Simulation summary

A neutral Se vacancy (6-fold site) in rhombohedral Sb2Se3 (R-3m) (35-atom cell) was studied in hybrid DFT (HSE06), where its largest spin moment on one atom equals 0.000 μB.